Computed values

When holes in Ag1 As1 Ca1 O4 in Cmcm, #63 is calculated with r2SCAN with spin–orbit coupling, the Seebeck coefficient α for a doping density of 1e+18/cm³ at 900 K is 810 μV K⁻¹, the Seebeck coefficient α for a doping density of 1e+19/cm³ at 900 K is 612 μV K⁻¹, the Seebeck coefficient α for a doping density of 1e+20/cm³ at 900 K is 414 μV K⁻¹ and the Seebeck coefficient α for a doping density of 1e+21/cm³ at 900 K is 216 μV K⁻¹. We ran DFT (r2SCAN) on O9 P2 Te2 in Cc, #9 and found that its elastic tensor component C<sub>44</sub> is 44.3 GPa, its elastic tensor component C<sub>55</sub> is 44.7 GPa, its elastic tensor component C<sub>66</sub> is 46.6 GPa, its elastic tensor component C<sub>15</sub> is -17.9 GPa, its elastic tensor component C<sub>25</sub> is -1.3 GPa and its elastic tensor component C<sub>35</sub> is -5.5 GPa. When Bi1 Si1 Te3 in P-31m, #162 is calculated with DFT (r2SCAN), the rms deviation of silicon atoms from their equilibrium positions along one axis at 0 K is 5.2 pm, the rms deviation of silicon atoms from their equilibrium positions along one axis at room temperature is 11.9 pm, the rms deviation of tellurium atoms from their equilibrium positions along one axis at 0 K is 4.3 pm, the rms deviation of tellurium atoms from their equilibrium positions along one axis at room temperature is 12.7 pm, the rms deviation of bismuth atoms from their equilibrium positions along one axis at 0 K is 3.9 pm and the rms deviation of bismuth atoms from their equilibrium positions along one axis at room temperature is 13.4 pm. When As1 O3 Sc1 in R3m, #160 is calculated with DFT (r2SCAN), the average on-site force constant of Sc is 262 N/m, the average on-site force constant of As is 378 N/m and the average on-site force constant of O is 213 N/m. When S4 Se2 W3 in P3m1, #156 is calculated with r2SCAN+rVV10, the convex hull distance ΔE<sub>hull</sub> is 20 meV/atom, the cohesive energy (E<sub>coh</sub>) is 5.56 eV atom⁻¹, the ρ<sub>calc</sub> is 7.93 g/cm^3 and the SOC-corrected formation energy is -0.771 eV atom⁻¹. We ran DFT (r2SCAN) on Ca2YSbO6 in Pc (at 300 K) and found that its phonon thermal conductivity is 1.5 W/(m K), its k<sub>L</sub> (no isotope scattering) is 1.5 W/(m K), its κ<sub>L</sub> at 100 nm grain size is 1.4 W/(m K), its lattice thermal diffusivity is 0.60 mm²/s, its heat capacity at constant volume (C<sub>v</sub>) is 2.50 MJ/(m³ K) and its heat-capacity-weighted anharmonic linewidth (% of frequency) is 6.2. We ran r2SCAN with spin–orbit coupling on In1 Nb1 O3 in R-3, #148 (remark: The undoped crystal's own electrons and holes change the coefficient by 10 μV/K or more up to 10¹⁸ per cm³ at 900 K, and the second set's often at heavier doping and lower temperature too. Those values hang on the gap, and on giving electrons and holes the same relaxation time. r2SCAN usually makes a gap too narrow. HSE06 gives these bands a gap of 1.53 eV) and found that its undoped electrical conductivity over relaxation time along the a axis at 600 K is 0.00038 ×10¹⁸ per Ω m s, its undoped electrical conductivity over relaxation time along the a axis at 900 K is 0.021 ×10¹⁸ per Ω m s, its σ<sub>cc</sub>/τ at zero doping and T = 600 K is 0.00026 ×10¹⁸ per Ω m s and its σ<sub>cc</sub>/τ at zero doping and T = 900 K is 0.013 ×10¹⁸ per Ω m s. We ran DFT (r2SCAN) on La3 N1 O1 Se2 in C2/m, #12 (temp. 600 K) and found that its median group velocity v<sub>g</sub> of the heat carriers in the most thermally resistive direction is 1.4 km s⁻¹ and its median relaxation time of heat-carrying phonons along the lowest-κ direction is 5.5 ps. When electrons in Cs2CO3 in Pnma is calculated with r2SCAN with spin–orbit coupling, the highest power factor normalised by the relaxation time at room temperature is 3.2 ×10¹⁰ W/(m K² s), the highest power factor normalised by the relaxation time at 600 K is 8.8 ×10¹⁰ W/(m K² s) and the highest power factor normalised by the relaxation time at 900 K is 15 ×10¹⁰ W/(m K² s). When holes in SrLaAlO4 in I4mm is calculated with HSE06 with spin–orbit coupling, the Seebeck coefficient α for a doping density of 1e+18/cm³ at 900 K is 837 μV K⁻¹, the Seebeck coefficient α for a doping density of 1e+19/cm³ at 900 K is 638 μV K⁻¹, the Seebeck coefficient α for a doping density of 1e+20/cm³ at 900 K is 440 μV K⁻¹ and the Seebeck coefficient α for a doping density of 1e+21/cm³ at 900 K is 246 μV K⁻¹. We ran r2SCAN+rVV10 and r2SCAN on Ba1 Ge1 Hg1 Se4 in Ama2, #40 and found that its wavenumber of the most intense infrared band is 295 cm⁻¹, its integrated IR intensity (strongest peak) is 127 km/mol, its total IR intensity is 1172 km/mol and its max. polar LO freq. is 306 cm⁻¹. When dehydroxylated pyrophyllite (Al<sub>2</sub>Si<sub>4</sub>O<sub>11</sub>) is calculated with DFT (r2SCAN), the rms deviation of oxygen atoms from their equilibrium positions along one axis at 0 K is 5.7 pm, the rms deviation of oxygen atoms from their equilibrium positions along one axis at room temperature is 9.3 pm, the rms deviation of aluminum atoms from their equilibrium positions along one axis at 0 K is 4.3 pm, the rms deviation of aluminum atoms from their equilibrium positions along one axis at room temperature is 7.2 pm, the rms deviation of silicon atoms from their equilibrium positions along one axis at 0 K is 4.0 pm and the rms deviation of silicon atoms from their equilibrium positions along one axis at room temperature is 6.9 pm.